Simulation summary

rock-salt ScSe (space group Fm-3m), Re substituting for Sc, 6.25% Re by HSE -> average DOS within approximately ±0.4 eV of the Fermi level 0.418 states/eV per atom
NaCl-type indium(III) phosphide, P-site Sb (Sb_P), substituted fraction x = 1/16 by HSEsol -> average DOS within approximately ±0.4 eV of the Fermi level 0.392 states/eV per atom
rhombohedral potassium niobium oxide, Nb-site Ga (Ga_Nb), substituted fraction x = 1/9 by r²SCAN -> substitution energy E_sub 7.8 eV
NiZrSi (space group Imm2, orthorhombic), neutral Zr interstitial (Zr_i), periodic cell with 24 atoms by GGA-PBEsol -> average DOS within approximately ±0.4 eV of the Fermi level 0.542 states/eV per atom